Computed values

crystal; space group; system; functional; remark; result
1T-SiTe2; P-3m1; Mn substituting for Si, 1 in 9; PBEsol+SOC; doubtful; "density of states within about 0.4 eV of the Fermi energy 0.423 states/eV per atom; net spin magnetisation per cell 2.482 μB"
TiTa₂VC₃ (titanium tantalum vanadium carbide); R3m, No. 160; -; r2SCAN+D3(BJ)-ATM+SOC; -; density of states within about 0.4 eV of the Fermi energy 0.525 states/eV per atom